Calculated properties

| crystal | space group | case | functional | remark | result |
|---|---|---|---|---|---|
| AgTeF₆ | Fm3̄m | (111)-plane biaxial strain: +1.6% | PET-MAD-S 1.6 (machine-learned potential) | without LO-TO splitting | highest zone-center phonon frequency 452 cm-1 |
| NaLi₂Bi | R3m | - | r2SCAN | - | formation energy -0.55 eV/atom |